## bare β-Si3N4(10-10), Cl atom (bonded to Si of the surface) of reacted SiH2Cl2 (split into ClH2Si (on N) and Cl (on Si)), coverage 0.76 per nm²
r2SCAN+rVV10 results
remark: other products may be lower
bond length Cl-Si (to the surface): 2.04 Å
height above the adsorbate-free surface's top heavy atom: 2.5 Å